Simulation summary

MgBeSn2P4 [#82]; PET-OMAD-S (machine-learned potential); volume 22 Å³/atom